Within r2SCAN+SOC, a neutral missing Ag atom in YScAgIn [F-43m] (32 atoms per supercell) is found to have a N(E) within ~0.4 eV of E$_F$ of 0.736 states/eV per atom.

A Zn substitutional on Mg (4-fold site) in Ba$_2$Mg$_3$In$_4$Al [C222] (on 1 of 9 sublattice sites) was studied in DFT-r2SCAN, where its N(E) within ~0.4 eV of E$_F$ equals 0.417 states/eV per atom.